r2SCAN+rVV10 run on BaSrMgZnSi2 [#25], periodic 1/1 multilayer (remark: doubtful) finished: refractive index at 589 nm = 4.622
r2SCAN-L run on CdHgSn2Se2 [#51], periodic 2/2 multilayer (remark: doubtful) finished: refractive index at 589 nm = 4.056
r2SCAN run on In2Ga2AsPSb2 [#3], periodic 2/2 multilayer (remark: doubtful) finished: refractive index at 589 nm = 3.566, extinction coefficient at 193 nm = 2.442
PBEsol run on Rb2CuAuC4 [#123], periodic 1/1 multilayer (remark: doubtful: two programs disagree under PBEsol) finished: refractive index at 589 nm = 2.849, extinction coefficient at 589 nm = 0.470
PBEsol run on HfNbMn2 [#123] (remark: doubtful: two programs disagree under PBEsol) finished: refractive index at 589 nm = 4.503, extinction coefficient at 589 nm = 4.040, extinction coefficient at 193 nm = 2.960
PBEsol run on VRu2Zn [#225] (remark: doubtful: two programs disagree under PBEsol) finished: refractive index at 589 nm = 4.905, extinction coefficient at 589 nm = 5.014, extinction coefficient at 193 nm = 2.322